- Ta-doped Σ3 (112)[1-10] symmetric tilt grain boundary in bcc Mo, solute concentration at the boundary of 1 atom/0.73 nm²: RPBE (remark: the same calculation in r2SCAN missed its lab check) min E_seg vs. substitutional solute in bulk Mo (E_seg < 0: segregation favored) 0.03 eV